When As on Si's site next to Ti on Si's site in 4H-SiC [P63mc] (4H polytype, charge 0, spin 1/2, on the hexagonal site of Si and the quasi-cubic site of Si, about Cs symmetry, nucleus: C with 3 Si at 1.89 to 1.91 Å and 1 As at 1.94 Å, 4.96 Å from the atom with the most spin) is calculated with r2SCAN on HSE06 geometries (remark: in a test radical the isotropic part was over 25% off the all-electron value), the ¹³C Fermi contact term a is 18.4 MHz and the ¹³C anisotropic hyperfine parameter b (A∥ = a + 2b) is 2.36 MHz. We ran DD-PBE0 on HSE06 geometries on S_{C} in cubic diamond (C) (charge +1, spin 1/2, about C3v symmetry, nucleus: C with 4 C at 1.54 to 1.56 Å, 2.94 Å from the atom with the most spin, mean of 3 alike) and found that its ¹³C Fermi contact term a is 28.6 MHz, its ¹³C anisotropic hyperfine parameter b (A∥ = a + 2b) is 0.89 MHz and its site spin magnetisation (Voronoi-cell integration) is 0.007 electrons.